Computed values

Calculations on La2OS2 (P2_1/c, No. 14) with HSE06 yield a theoretical band gap of 3.3 eV.
With r2SCAN, we obtain for EuLu2O4 (Pnma, No. 62) an elastic stiffness constant C44 of 80.1 GPa, an elastic stiffness constant C55 of 66.5 GPa and an elastic stiffness constant C66 of 67.6 GPa.
With r²SCAN shifted to the HSE06 gap, we obtain for AmTiSbO6 (P312, No. 149) a static index of refraction (electronic only) of 2.01, an electronic dielectric constant of 4.05, a n at 589 nm of 2.07, a long-wavelength birefringence of 0.053, an optical birefringence at 589 nm of 0.056 and an Abbe number of 22.
With r2SCAN, we obtain for Hf2NbZn (P4/mmm, No. 123) a ħω_p of 4.19 eV, an rms electron group velocity at E_F of 4.49 ×10⁵ m/s, a resistivity–mean free path product (ρλ) of 13.8 ×10⁻¹⁶ Ω m², a plasma frequency along the direction where it is lowest of 3.86 eV, a Drude plasma energy (maximum over directions) of 4.77 eV and a product of resistivity and electron mean free path along the most favourable axis of 10.6 ×10⁻¹⁶ Ω m².
With r2SCAN, we obtain for Ca3Ag2Sn3 (Cmcm, No. 63) a number of electrons in occupied 4d states per Ag atom of 9.8, a barycentre of the filled part of the Ag 4d band referenced to the Fermi energy of -5.06 eV, a number of electrons in occupied 5s states per Sn atom of 1.6, a barycentre of the filled part of the Sn 5s band referenced to the Fermi energy of -7.22 eV, a number of electrons in occupied 5p states per Sn atom of 3.7 and a barycentre of the filled part of the Sn 5p band referenced to the Fermi energy of -1.96 eV.
Calculations on Sc5Co2In4 (Pbam) with r2SCAN yield a DOS at E_F of 0.48 per eV per atom.
Calculations on SrAuGa2Ge (Imm2) with r2SCAN yield a DOS at E_F of 0.32 per eV per atom.
Calculations on BaHgGa2Cl8 (R-3, No. 148) with r²SCAN+rVV10 yield a number of electrons in occupied 5p states per Ba atom of 6.0, a centre of gravity of the occupied Ba 5p states with respect to the top of the valence band of -13.15 eV, a number of electrons in occupied 5d states per Hg atom of 10, a centre of gravity of the occupied Hg 5d states with respect to the top of the valence band of -3.85 eV, a number of electrons in occupied 4s states per Ga atom of 0.8 and a centre of gravity of the occupied Ga 4s states with respect to the top of the valence band of -9.74 eV.
Calculations on Ga6AlSn (P4/mmm, No. 123) with r2SCAN yield an average QTAIM charge of Ga of -0.12 e, an average QTAIM charge of Al of 0.65 e and an average QTAIM charge of Sn of 0.09 e.
With r2SCAN, we obtain for LiCoS4 (P2_1/c, No. 14) a heat of formation of -0.6 eV atom⁻¹.
With r2SCAN, we obtain for In7Ga5 (Pmm2, No. 25) a ħω_p of 8.74 eV, an rms electron group velocity at E_F of 12.7 ×10⁵ m/s, a resistivity–mean free path product (ρλ) of 8.63 ×10⁻¹⁶ Ω m², a plasma frequency along the direction where it is lowest of 7.93 eV, a Drude plasma energy (maximum over directions) of 9.19 eV and a product of resistivity and electron mean free path along the most favourable axis of 7.89 ×10⁻¹⁶ Ω m².
With r²SCAN+U, we obtain for ZnCrSiO5 (P-1, No. 2) a magnetization of 0.27 T.